When YAgS2 [I4_1/amd, no. 141] is calculated with a calculation of effective masses (r2SCAN on HSE06's structure, without spin-orbit coupling), the average hole effective mass (r2SCAN) is 0.60 mₑ, the conduction-band density of states effective mass is 0.29 mₑ, the lightest principal electron mass is 0.27 mₑ, the effective electron mass mn* in the direction of largest mass is 0.32 mₑ, the interband spacing to the next-higher band at the electron band edge is 0.47 eV and the hole density-of-states effective mass is 1.83 mₑ.

We ran a calculation of effective masses (r2SCAN on HSE06's structure, without spin-orbit coupling) on Li3AuS2 [Ibam, no. 72] and found that its average hole effective mass (r2SCAN) is 0.50 mₑ, its conduction-band density of states effective mass is 0.68 mₑ, its lightest principal electron mass is 0.38 mₑ, its effective electron mass mn* in the direction of largest mass is 0.47 mₑ, its interband spacing to the next-higher band at the electron band edge is 0.78 eV and its hole density-of-states effective mass is 0.76 mₑ.

We ran a calculation of effective masses (r2SCAN on HSE06's structure, without spin-orbit coupling) on cubic spinel Zn2GeO4 [Fd-3m, no. 227] and found that its average hole effective mass (r2SCAN) is 2.29 mₑ, its conduction-band density of states effective mass is 0.26 mₑ, its lightest principal electron mass is 0.26 mₑ, its effective electron mass mn* in the direction of largest mass is 0.26 mₑ, its interband spacing to the next-higher band at the electron band edge is 1.95 eV and its hole density-of-states effective mass is 5.07 mₑ.

We ran a calculation of effective masses (r2SCAN on HSE06's structure, without spin-orbit coupling) on Ba2HgMoO6 [Fm-3m, no. 225] and found that its average hole effective mass (r2SCAN) is 0.65 mₑ, its conduction-band density of states effective mass is 5.67 mₑ, its lightest principal electron mass is 2.61 mₑ, its effective electron mass mn* in the direction of largest mass is 2.61 mₑ, its interband spacing to the next-higher band at the electron band edge is 0.11 eV and its hole density-of-states effective mass is 7.71 mₑ.

We ran a calculation of effective masses (r2SCAN on HSE06's structure, without spin-orbit coupling) on ZnBeSe2 [Pmc2_1, no. 26] and found that its average hole effective mass (r2SCAN) is 0.62 mₑ, its conduction-band density of states effective mass is 0.26 mₑ, its lightest principal electron mass is 0.20 mₑ, its effective electron mass mn* in the direction of largest mass is 0.28 mₑ, its interband spacing to the next-higher band at the electron band edge is 0.32 eV and its hole density-of-states effective mass is 0.83 mₑ.

When Rb2Sn2O3 [R-3m] is calculated with a calculation of effective masses (r2SCAN on HSE06's structure, without spin-orbit coupling), the average hole effective mass (r2SCAN) is 0.28 mₑ, the conduction-band density of states effective mass is 0.80 mₑ, the lightest principal electron mass is 0.42 mₑ, the effective electron mass mn* in the direction of largest mass is 0.64 mₑ, the interband spacing to the next-higher band at the electron band edge is 0.00 eV and the hole density-of-states effective mass is 0.27 mₑ.

We ran a calculation of effective masses (r2SCAN on HSE06's structure, without spin-orbit coupling) on NaLi2AuS2 [Ibam, no. 72] and found that its average hole effective mass (r2SCAN) is 0.80 mₑ, its conduction-band density of states effective mass is 0.96 mₑ, its lightest principal electron mass is 0.52 mₑ, its effective electron mass mn* in the direction of largest mass is 0.82 mₑ, its interband spacing to the next-higher band at the electron band edge is 0.41 eV and its hole density-of-states effective mass is 1.71 mₑ.

When BiInO3 [Pna21] is calculated with a calculation of effective masses (r2SCAN on HSE06's structure, without spin-orbit coupling), the average hole effective mass (r2SCAN) is 3.37 mₑ, the conduction-band density of states effective mass is 2.02 mₑ, the lightest principal electron mass is 0.79 mₑ, the effective electron mass mn* in the direction of largest mass is 2.36 mₑ, the interband spacing to the next-higher band at the electron band edge is 0.16 eV and the hole density-of-states effective mass is 8.69 mₑ.

When gamma-TeO2 is calculated with a calculation of effective masses (r2SCAN on HSE06's structure, without spin-orbit coupling), the average hole effective mass (r2SCAN) is 2.85 mₑ, the conduction-band density of states effective mass is 2.02 mₑ, the lightest principal electron mass is 0.59 mₑ, the effective electron mass mn* in the direction of largest mass is 1.11 mₑ, the interband spacing to the next-higher band at the electron band edge is 0.43 eV and the hole density-of-states effective mass is 3.42 mₑ.

We ran a calculation of effective masses (r2SCAN on HSE06's structure, without spin-orbit coupling) on alpha-CuGaO2 and found that its average hole effective mass (r2SCAN) is 2.10 mₑ, its conduction-band density of states effective mass is 0.50 mₑ, its lightest principal electron mass is 0.41 mₑ, its effective electron mass mn* in the direction of largest mass is 0.56 mₑ, its interband spacing to the next-higher band at the electron band edge is 4.18 eV and its hole density-of-states effective mass is 14.44 mₑ.

When Zn2TiO4 [Imma, no. 74] is calculated with a calculation of effective masses (r2SCAN on HSE06's structure, without spin-orbit coupling), the average hole effective mass (r2SCAN) is 1.57 mₑ, the conduction-band density of states effective mass is 1.04 mₑ, the lightest principal electron mass is 0.81 mₑ, the effective electron mass mn* in the direction of largest mass is 1.70 mₑ, the interband spacing to the next-higher band at the electron band edge is 0.79 eV and the hole density-of-states effective mass is 1.77 mₑ.

When rocksalt CdS is calculated with a calculation of effective masses (r2SCAN on HSE06's structure, without spin-orbit coupling), the average hole effective mass (r2SCAN) is 0.52 mₑ, the conduction-band density of states effective mass is 0.51 mₑ, the lightest principal electron mass is 0.24 mₑ, the effective electron mass mn* in the direction of largest mass is 0.24 mₑ, the interband spacing to the next-higher band at the electron band edge is 5.00 eV and the hole density-of-states effective mass is 10.35 mₑ. Experimentally, CdS (hexagonal, P63mc) has an electron mass of 0.21 m_e. Experimentally, CdS (wurtzite, P63mc) has a hole mass of 0.8 m_e.

When scheelite-type PbWO4 [I41/a] is calculated with a calculation of effective masses (r2SCAN on HSE06's structure, without spin-orbit coupling), the average hole effective mass (r2SCAN) is 1.73 mₑ, the conduction-band density of states effective mass is 4.24 mₑ, the lightest principal electron mass is 0.77 mₑ, the effective electron mass mn* in the direction of largest mass is 13.37 mₑ, the interband spacing to the next-higher band at the electron band edge is 0.57 eV and the hole density-of-states effective mass is 5.07 mₑ.

When GaAl2N3 [Cmc2_1, no. 36] is calculated with a calculation of effective masses (r2SCAN on HSE06's structure, without spin-orbit coupling), the average hole effective mass (r2SCAN) is 1.15 mₑ, the conduction-band density of states effective mass is 0.29 mₑ, the lightest principal electron mass is 0.29 mₑ, the effective electron mass mn* in the direction of largest mass is 0.30 mₑ, the interband spacing to the next-higher band at the electron band edge is 1.69 eV and the hole density-of-states effective mass is 1.65 mₑ.

We ran a calculation of effective masses (r2SCAN on HSE06+D3's structure, without spin-orbit coupling) on NaAgCl2 [P4/mmm, no. 123] and found that its average hole effective mass (r2SCAN) is 0.80 mₑ, its conduction-band density of states effective mass is 0.32 mₑ, its lightest principal electron mass is 0.32 mₑ, its effective electron mass mn* in the direction of largest mass is 0.34 mₑ, its interband spacing to the next-higher band at the electron band edge is 3.50 eV and its hole density-of-states effective mass is 2.75 mₑ.

We ran a calculation of effective masses (r2SCAN on HSE06's structure, without spin-orbit coupling) on cubic CaTiO3 and found that its average hole effective mass (r2SCAN) is 1.79 mₑ, its conduction-band density of states effective mass is 2.15 mₑ, its lightest principal electron mass is 0.66 mₑ, its effective electron mass mn* in the direction of largest mass is 0.66 mₑ, its interband spacing to the next-higher band at the electron band edge is 0.00 eV and its hole density-of-states effective mass is 4.93 mₑ.

When chalcopyrite CaGeN2 is calculated with a calculation of effective masses (r2SCAN on HSE06's structure, without spin-orbit coupling), the average hole effective mass (r2SCAN) is 1.04 mₑ, the conduction-band density of states effective mass is 0.32 mₑ, the lightest principal electron mass is 0.29 mₑ, the effective electron mass mn* in the direction of largest mass is 0.35 mₑ, the interband spacing to the next-higher band at the electron band edge is 1.29 eV and the hole density-of-states effective mass is 1.27 mₑ.

When B1 SrS is calculated with a calculation of effective masses (r2SCAN on HSE06+D3's structure, without spin-orbit coupling), the average hole effective mass (r2SCAN) is 0.88 mₑ, the conduction-band density of states effective mass is 1.01 mₑ, the lightest principal electron mass is 0.41 mₑ, the effective electron mass mn* in the direction of largest mass is 0.41 mₑ, the interband spacing to the next-higher band at the electron band edge is 4.34 eV and the hole density-of-states effective mass is 2.01 mₑ.

We ran a calculation of effective masses (r2SCAN on HSE06's structure, without spin-orbit coupling) on AgAlO2 [I-42d, no. 122] and found that its average hole effective mass (r2SCAN) is 3.14 mₑ, its conduction-band density of states effective mass is 0.37 mₑ, its lightest principal electron mass is 0.37 mₑ, its effective electron mass mn* in the direction of largest mass is 0.40 mₑ, its interband spacing to the next-higher band at the electron band edge is 4.76 eV and its hole density-of-states effective mass is 12.21 mₑ.

We ran a calculation of effective masses (r2SCAN on HSE06's structure, without spin-orbit coupling) on RbSbO2 [C2/c, no. 15] and found that its average hole effective mass (r2SCAN) is 3.11 mₑ, its conduction-band density of states effective mass is 1.53 mₑ, its lightest principal electron mass is 0.69 mₑ, its effective electron mass mn* in the direction of largest mass is 2.70 mₑ, its interband spacing to the next-higher band at the electron band edge is 1.46 eV and its hole density-of-states effective mass is 7.70 mₑ.

When Tl2Ca2O3 [R-3m, no. 166] is calculated with a calculation of effective masses (r2SCAN on HSE06's structure, without spin-orbit coupling), the average hole effective mass (r2SCAN) is 2.12 mₑ, the conduction-band density of states effective mass is 2.93 mₑ, the lightest principal electron mass is 0.46 mₑ, the interband spacing to the next-higher band at the electron band edge is 0.39 eV, the hole density-of-states effective mass is 8.57 mₑ and the hole effective mass in the lightest direction is 1.73 mₑ.

We ran a calculation of effective masses (r2SCAN on HSE06's structure, without spin-orbit coupling) on Na6SnO5 [I4mm] and found that its average hole effective mass (r2SCAN) is 4.26 mₑ, its conduction-band density of states effective mass is 0.36 mₑ, its lightest principal electron mass is 0.36 mₑ, its effective electron mass mn* in the direction of largest mass is 0.37 mₑ, its interband spacing to the next-higher band at the electron band edge is 4.04 eV and its hole density-of-states effective mass is 4.11 mₑ.

When InAlO2 [I-42d, no. 122] is calculated with a calculation of effective masses (r2SCAN on HSE06's structure, without spin-orbit coupling), the average hole effective mass (r2SCAN) is 1.12 mₑ, the conduction-band density of states effective mass is 1.33 mₑ, the lightest principal electron mass is 0.51 mₑ, the effective electron mass mn* in the direction of largest mass is 0.61 mₑ, the interband spacing to the next-higher band at the electron band edge is 1.40 eV and the hole density-of-states effective mass is 1.56 mₑ.

We ran a calculation of effective masses (r2SCAN on HSE06's structure, without spin-orbit coupling) on NaLaO2 [I41/amd] and found that its average hole effective mass (r2SCAN) is 1.23 mₑ, its conduction-band density of states effective mass is 0.46 mₑ, its lightest principal electron mass is 0.37 mₑ, its effective electron mass mn* in the direction of largest mass is 0.53 mₑ, its interband spacing to the next-higher band at the electron band edge is 1.06 eV and its hole density-of-states effective mass is 8.74 mₑ.